| Compound | Space group | System | Theory | Average volume per atom [Å^3/atom] |
|---|---|---|---|---|
| ScZn₃InO₆ | R3m | at 4 gigapascals | DFT-LDA | 11.8 |
| GeSi3 | Pmmn | - | AM05 | 20.7 |